low-density amorphous structure of InGaZnO4 at 4.75 grams per cubic centimetre, O atom (of a hydroxyl; neighbours Ga at 1.92 Å (which has 4 O), In at 2.15 Å (5 O); H at 0.973 Å; 0.97 Å from the defect) at interstitial H (charge +1; as a hydroxyl; nearest metals Ga at 2.6 Å, In at 2.8 Å, Ga at 2.9 Å, Zn at 3.0 Å and Zn at 3.4 Å); LAK on r2SCAN geometries (remark: such values missed their lab check; a learned potential made the glass); electric quadrupole coupling constant C_Q of the O-17 nucleus: -6.63 MHz; η (EFG): 0.56
elementary step Ti(NH3)Br4* → Ti(NH3)Br3* + Br* at the N/Ti-terminated (100) surface of TiN; RPBE//rev-vdW-DF2; forward barrier Ea,fwd, referenced to the adsorbed reactant: 0.67 eV
NH2NH* → NHNH* + H* on Ru(0001) already carrying 11.8 × 10¹⁴ O adatoms/cm², 1.02 nm² surface supercell; harmonic transition-state theory on optB88-vdW//rev-vdW-DF2 (remark: the same calculation in rev-vdW-DF2 missed its lab check on clean surfaces' barriers); log₁₀ of the forward rate constant kf (s⁻¹) at 200 °C: -2.7; log₁₀ of the forward rate constant kf (s⁻¹) at 300 °C: 0.1; log₁₀ of the forward rate constant kf (s⁻¹) at 400 °C: 2.0; log10 of the reverse rate constant in s⁻¹ at 300 °C, per site at unit coverages: 7.4
atomic Si adsorbed on Ni/Si-terminated NiSi(111); rev-vdW-DF2; q_ads (Bader): 0.04 e; ΔΦ (after minus before adsorption) at one adsorbate per 1.16 nm²: 0.00 eV; highest adsorbate normal-mode frequency (harmonic approximation): 291 1/cm
one Cd atom on a free-standing pristine HfSe2 monolayer with the octahedral 1T structure; rev-vdW-DF2 on r2SCAN+rVV10 geometries (remark: the same calculation in r2SCAN+rVV10 missed its lab check); binding energy at the most stable site, relative to the free atom (positive = bound): 0.18 eV
aqueous conversion of [Fe(C6H4O2)2(H2O)2]⁻ (octahedral, sextet, ligand bound by 4 phenolic O) to [Fe(C6H4O2)(C6H5O2)(OH)(H2O)]⁻ (trigonal bipyramidal, sextet, ligand bound by 3 phenolic O, protonated at phenolic O), balanced by liquid water; ligand, in any protonation state: catecholate; ωB97M-V/SMD//B3LYP-D4 with 12 explicit outer waters and a learned potential's vibrations (remark: not checked against measurements; unsure by about 10 kJ/mol); ΔG° at 25 °C: 29.0 kJ mol⁻¹
splitting of SiClOH* into OH* and SiCl* on the tetragonal MoSi2(112) surface with silicon as the outermost layer; harmonic transition-state theory on RPBE//rev-vdW-DF2 (remark: the surface itself rearranges); log₁₀ of the forward rate constant kf (s⁻¹) at 200 °C: 7.6; log₁₀ of the forward rate constant kf (s⁻¹) at 300 °C: 8.5; log₁₀ of the forward rate constant kf (s⁻¹) at 400 °C: 9.0; log10 of the reverse rate constant in s⁻¹ at 300 °C, per site at unit coverages: 6.0
gaseous ReH3, name: rhenium trihydride; B2GP-PLYP-D3(BJ)//ωB97X-D3(BJ) (remark: not checked against measurements; a ground state's spin is unsure; spin-contaminated); vertical ionization potential: 8.98 eV
an extra Cl atom in amorphous Ru50Ta50, in one cell, at the highest saddle of the easiest endless path, with nearby atoms Ru 2.24, Ta 2.32, Ta 2.36, Ta 2.37, Ru 2.68, Ta 2.92 Å away, without zero-point energy; r²SCAN (remark: not checked against measurements; a site's energy may be too low, if the glass itself settled; an unconverged hop may be higher; for H in metallic glasses such barriers are mostly above the measured ones; a learned potential made the glass); diffusion energy barrier: 2.25 eV
GaN (wurtzite), Lu content 4.17% of cation sites, fully relaxed, one Ga46Lu2N48 SQS, uniform switching through the layered hexagonal (P6_3/mmc) structure; HSE06 on r2SCAN+rVV10 geometries (remark: not checked against measurements); polarization reversal barrier: 455.7 meV per formula unit
bixbyite In2O3 (Ia-3), Mg_In–V_O center, minimum-energy configuration at every charge state; HSE06 (remark: not checked against measurements); P_min (q = +1, EF at VBM), lowest principal value of the elastic dipole tensor Pij (P > 0 for expansion): -4.7 eV; elastic dipole P_mid (intermediate eigenvalue, positive for outward expansion of the crystal), charge +1, EF = VBM: -1.1 eV; highest principal component of the elastic dipole tensor, P_max (charge state +1, Fermi level at the valence band maximum, positive for expansion of the host): -0.1 eV
metal-insulator-metal stack (amorphous HfO2, TiN(001) electrodes, O excess of 5.2 atoms/nm²), Hf atom (bonded to 6 O at 1.96 to 2.54 Å; 2.6 Å from the defect's centre; 5.5 Å into the amorphous HfO2 from the electrode's outer plane) at an O vacancy (4.2 Å into the amorphous HfO2 from the electrode's outer plane) in a stack; r2SCAN ΔSCF (remark: atoms' shifts narrowly missed their lab check; one small model of the interface; the stack has a lower, rebuilt form; includes a wider rearrangement of the stack; atoms move off their sites; the defect has rebonded away from its first site; the oxide's binding energies are probably too high); offset of the solid's Fermi-referenced Hf 4f binding energy from the vacuum-referenced Hf 4f ionization energy of gaseous HfF4: -8.59 eV
cubic BP, point defect Mg_B, q = -1; HSE06; on-site IFC of Mg (isotropic): 15.9 eV/Å²
gaseous VO(OH)3, name: trihydroxooxovanadium; ωB97X-D3(BJ); shortest V–O bond length (central atom to ligand): 1.552 Å; longest V–O distance from the central atom to a ligand: 1.767 Å; smallest angle between two V–O bonds at the same V atom: 109 degrees; maximum O-V-O angle: 110 degrees
CuNi2Ti (Pmmn), a < c < b; r2SCAN + Boltzmann transport with electron-phonon scattering (remark: this method missed its lab check on Hall coefficients for a constant mean free path; so anisotropic that a polycrystal's value can lie far from the mean); weak-field ordinary Hall coefficient at 295 K with the magnetic field along the a axis: 2.32 ×10⁻¹⁰ m³/C; ordinary RH at 295 K (H ∥ b, low-field limit, negative if electron-like): -1.56 ×10⁻¹⁰ m³/C; ordinary Hall coefficient R0 in the low-field limit (T = 295 K, H ∥ c, negative for electrons): 0.224 ×10⁻¹⁰ m³/C; direction-averaged initial slope dρ_H/dB of the ordinary Hall resistivity at 295 K (negative if electron-like): 0.327 ×10⁻¹⁰ m³/C; 295 K Hall mobility calculated from directional means (phonon scattering only): 2.3 cm² V⁻¹ s⁻¹
ligand-exchange pathway from InF3 + AlH3 to InHF2 + AlH2F in the gas phase; ωB97X-D3(BJ); length of the reacting In–F bond in the first reactant: 1.92 Å; Mayer bond order (MBO) of the reactive In–F bond in the first reactant: 0.91; Hirshfeld charge of In in the first reactant: 0.99 e; d(Al–H) of the reacting bond in the second reactant: 1.59 Å; Al-H Mayer BO (reacting bond, reactant 2): 0.95; charge on the aluminum centre in the second reactant by Hirshfeld partitioning: 0.49 e
gas-phase reaction Ru(EtCp)(dmpd) + Si(OH)4 → Ru(OSi(OH)3)(EtCp) + Hdmpd, second reactant: a molecular model of a silanol, in a model with no Si-H; surface modeled: silica; Hdmpd: 2,4-dimethyl-1,3-pentadiene, dmpd: 2,4-dimethylpentadienyl; PBE0-D3(BJ)//ωB97X-D3(BJ) (remark: not checked against measurements; the saddle lies below the separated products; part of the path wasn't followed, so the barrier may be higher); ΔH‡(298 K) relative to separated reactants on the singlet surface: 59.3 kJ mol⁻¹
beta-Si3N4 (P6_3/m), migration of the O_N–V_N pair, path: the lowest for long-range travel along one line, charge +2; HSE06 (remark: the pair may not be bound; not checked against measurements); diffusion barrier: 5.04 eV
gaseous SiHF2I, name: difluoroiodosilane; ωB97M-V//ωB97X-D3(BJ); Si 3p character of the added electron's orbital in the geometry-optimised anion: 32 %; I 5p character of the added electron's orbital in the geometry-optimised anion: 27 %; Si 3s character of the added electron's orbital in the geometry-optimised anion: 24 %; F 2p character of the added electron's orbital in the geometry-optimised anion: 9 %; proportion of the additional electron's orbital in the relaxed negative ion not described by the free atoms' occupied shells: 5 %; √⟨r²⟩ of the excess-electron orbital at the anion's equilibrium structure: 2.1 Å
hydroxylated monoclinic ZrO2(-111) facet bearing 4.5 bridging OH groups per square nanometer, tricarbonyl(trimethylenemethane)ruthenium adsorbed on a full inhibitor layer of butanal (bound by butanal + H* → C4H9O*; 3.0 per nm²), less one molecule per cell,, 1.33 nm² surface unit cell; transition-state theory on rev-vdW-DF2//r2SCAN+rVV10 (remark: not checked against measurements; with estimated vibrations); molecular desorption activation energy from the local Arrhenius slope at 250 °C: 0.74 eV; log10 k_des (k_des in s⁻¹) for desorption of the intact molecule at 150 °C: 9.5; log10 k_des (k_des in s⁻¹) for desorption of the intact molecule at 250 °C: 11.2; log10 k_des (k_des in s⁻¹) for desorption of the intact molecule at 350 °C: 12.3
amorphous InGaZnO_x (In/Ga/Zn molar ratio 2/2/1), O atom (bonded to 3 Ga at 1.84 to 1.98 Å), non-defective cell, melt-quench realization 7; HSE06 on r2SCAN geometries (remark: such values missed their lab check; a learned potential made the glass); electric quadrupole coupling constant C_Q of the O-17 nucleus: 4.91 MHz
P-4m2 Si3Ge with 7.5×10²⁰ Al atoms/cm³ occupying 2.08% of the Si positions, ordered alloy, periodic array of neutral dopants, site beside 2 Si and 2 Ge, at the undoped r2SCAN lattice, site symmetry mm2, no spin-orbit coupling; HSE06 on r2SCAN geometries (remark: not checked against measurements; another form is close in energy, and other methods may prefer it); Fermi energy below the valence band edge for jellium doping of the pure host to the same hole density: 0.295 eV
amorphous gallium-zinc oxide (5:1 Ga:Zn), O atom (bonded to 3 Ga; 2.86 Å from the defect) (the lower in coupling of 2 such) at interstitial H (charge +1; as a hydroxyl; nearest metals Ga at 2.4 Å, Ga at 2.6 Å, Ga at 2.6 Å, Ga at 2.8 Å and Ga at 3.4 Å); LAK on r2SCAN geometries (remark: such values missed their lab check; a learned potential made the glass; includes a lasting rearrangement of the glass); electric quadrupole coupling constant C_Q of the O-17 nucleus: 4.15 MHz
reaction SiC* → C* + Si* on Si-terminated tetragonal WSi2(112); rev-vdW-DF2 (remark: the surface itself rearranges); C-Si bond length in the transition state (breaking bond): 2.82 Å; absolute value of the transition-state imaginary frequency, frozen slab: 143 1/cm; net atomic Bader charges summed over the adsorbate in the transition state: -1.78 e; ZPE correction to the forward barrier: -0.02 eV
reaction Ni(iPr-amd)* + H* → Ni* + HiPr-amd* on Ni-terminated δ-Ni2Si(100) (axes b < a < c), HiPr-amd: N,N'-diisopropylacetamidine, iPr-amd: N,N'-diisopropylacetamidinate; optB88-vdW//rev-vdW-DF2 (remark: the same calculation in rev-vdW-DF2 missed its lab check; the saddle is only one stage's, and another may be higher; DFT didn't follow the whole path); reaction barrier referenced to the separately adsorbed reactants: 1.09 eV
gas-phase dissociative ionization e⁻ + SiCl2(thf) → SiCl2⁺ + THF + 2 e⁻, thf: tetrahydrofuran; r2SCAN-D4//ωB97X-D3(BJ) (remark: not checked against measurements); thermodynamic threshold energy at 0 K: 10.15 eV
Si2CN4 (Aea2), point defect Mg_i; DD-RSH-CAM (remark: a lower state may be missing; the carriers may be the host's own; a further charge may be stable; this method missed its lab check); highest stable charge state: 2 e; lowest stable defect charge state: 1 e
Al2MgO4 (311) surface (Fd-3m), spinel structure, 14.6 Å slab, relaxed in the 1×1 cell, a cut that shares one atomic plane's atoms between the two sides, with O outermost on both sides, on one of the slab's two faces, for the Al atom 0.73 Å below the outermost atom; r²SCAN (remark: may depend on the slab's thickness); outward displacement from the ideal bulk position: -0.22 Å; displacement parallel to the surface from the ideal bulk site: 0.44 Å; net Bader charge: 2.45 e; minimum Al-O distance: 1.712 Å
a parallel bilayer of GaSe-type AlTe on InSe in AbbA AbbA stacking, sites lettered from the bottom, anions in capitals, strained to a common lattice; optB86b-vdW (remark: not checked against measurements; sensitive to the choice of valence shells); stacking energy relative to AbbA BccB: 90.15 meV per unit cell; interlayer spacing d (between the facing atomic planes): 3.965 Å
bare Co(0001), Cl atom (in Cl3Hf; bonded to Hf, and to Co of the surface) of the adsorbed product of the step HfCl4 → HfCl3* + Cl*, coverage 1.19 per nm²; PBEsol ΔSCF on r2SCAN+rVV10 geometries (remark: its lab check passed, but had no case like this; the product may have lower forms); BE(Cl 2p3/2) relative to the Fermi edge with single-line experimental calibration: 198.87 eV
polar orthorhombic (Pca21) ZrO2 with Y on 6.25% of the cation sites and compensating vacancies on 1.56% of the O sites, with the dopants filling adjacent cation planes in turn, normal to the polar phase's c axis, stress-free, Zr30Y2O63 cell, uniform polarization reversal with the polar and spacer layers swapping roles; r2SCAN+rVV10; average volume per cation in the transition-state structure: 34.30 Å³; calculated bandgap (at the transition state): 4.18 eV
gaseous SiF3Cl⁻, doublet, anion of: chlorotrifluorosilane; ωB97X-D3(BJ); maximum F-Si-F angle: 104 degrees